crystal; system; functional; remark; result
zirconium-doped InAs (F-43m) with a dopant concentration of 5.6×10²⁰ atoms/cm³ (3.12% of the indium replaced); periodic array of neutral dopants, at the undoped r2SCAN+rVV10 lattice, site symmetry 222, no spin-orbit coupling; TASK on r2SCAN geometries; "the same calculation in HSE06 missed its lab check; another form is close in energy, and other methods may prefer it; dopant states pin the Fermi level, so the carrier count is an estimate"; "increase in the optical gap ΔE_g,opt (undoped host, rigid bands, equal electron density) 0.509 eV; optical effective mass of the undoped host in the rigid-band approximation at the same electron concentration 0.105 m0; unscreened plasma frequency ħω_p (rigid-band model of the undoped host, same electron density) 0.605 eV"
hexagonal ZnO (P63mc) with Bi substituting for 6.25% of the Zn atoms (2.6×10²¹ cm⁻³); neutral dopants on a regular lattice, r2SCAN cell of the dopant-free crystal, SOC off; r2SCAN meta-GGA; the same calculation in HSE06 missed its lab check; "increase in the optical gap ΔE_g,opt (undoped host, rigid bands, equal electron density) 1.998 eV; optical effective mass of the undoped host in the rigid-band approximation at the same electron concentration 0.584 m0; unscreened plasma frequency ħω_p (rigid-band model of the undoped host, same electron density) 2.50 eV"
InP (F-43m) with Ca on 6.25% of the In sites (1.2×10²¹ cm⁻³); periodic array of neutral dopants, at the undoped r2SCAN+rVV10 lattice, no spin-orbit coupling; LAK on r2SCAN geometries; the same calculation in HSE06 missed its lab check; "doping-induced increase in optical bandgap 0.537 eV; hole effective mass from the plasma frequency 0.804 m0; ħω_p 1.45 eV"
Se-doped GaAlAs2 (P-4m2, 3.12% of As sites substituted, 6.8×10²⁰ cm⁻³); ordered alloy, neutral dopants in a periodic supercell, undoped r2SCAN lattice parameters, without SOC; LAK on r2SCAN geometries; the same calculation in HSE06 missed its lab check; "increase in the optical gap ΔE_g,opt (undoped host, rigid bands, equal electron density) 0.254 eV; optical effective mass of the undoped host in the rigid-band approximation at the same electron concentration 0.354 m0; unscreened plasma frequency ħω_p (rigid-band model of the undoped host, same electron density) 1.63 eV"
crystalline InGaZnO4 (R3m) containing 7.7×10²⁰ cm⁻³ of substitutional I on 1.56% of the O positions; Ga and Zn in separate layers, periodic neutral dopants, site beside 1 Ga and 3 Zn, undoped r2SCAN lattice, no SOC; TASK on r2SCAN geometries; the same calculation in HSE06 missed its lab check; "increase in the optical gap ΔE_g,opt (undoped host, rigid bands, equal electron density) 0.922 eV; optical effective mass of the undoped host in the rigid-band approximation at the same electron concentration 0.402 m0; unscreened plasma frequency ħω_p (rigid-band model of the undoped host, same electron density) 1.62 eV"
cadmium-doped InSb (F-43m) with a dopant concentration of 9.0×10²⁰ atoms/cm³ (6.25% of the indium replaced); non-SOC calculation, ordered array of charge-neutral dopants, undoped r2SCAN+rVV10 cell parameters; r2SCAN meta-GGA; the same calculation in HSE06 missed its lab check; "Moss–Burstein shift from rigid-band doping of the pure host to the same hole concentration 0.615 eV; optical effective mass m*_opt (undoped host, rigid bands, same hole concentration) 0.400 m0; unscreened intraband plasma energy ħω_p of the dopant-free host with the Fermi level rigidly shifted to the same hole density 1.76 eV"
F_O-doped MgZnO2 (Pmc2_1, 1.56% of O sites, 6.6×10^20 cm^-3); ordered alloy, periodic array of neutral dopants, site beside 2 Mg and 2 Zn, at the undoped r2SCAN lattice, site symmetry m, no spin-orbit coupling; r2SCAN meta-GGA; "the same calculation in HSE06 missed its lab check; another form is close in energy, and other methods may prefer it"; "increase in the optical gap ΔE_g,opt (undoped host, rigid bands, equal electron density) 0.760 eV; optical effective mass of the undoped host in the rigid-band approximation at the same electron concentration 0.439 m0; unscreened plasma frequency ħω_p (rigid-band model of the undoped host, same electron density) 1.44 eV"
rutile GeO2 (P42/mnm) with Ta on 2.08% of the Ge sites (7.5×10²⁰ cm⁻³); periodic array of neutral dopants, at the undoped r2SCAN lattice, no spin-orbit coupling; LAK on r2SCAN geometries; "the same calculation in HSE06 missed its lab check; dopant states pin the Fermi level, so the carrier count is an estimate"; "increase in the optical gap ΔE_g,opt (undoped host, rigid bands, equal electron density) 0.143 eV; optical effective mass of the undoped host in the rigid-band approximation at the same electron concentration 0.290 m0; unscreened plasma frequency ħω_p (rigid-band model of the undoped host, same electron density) 0.377 eV"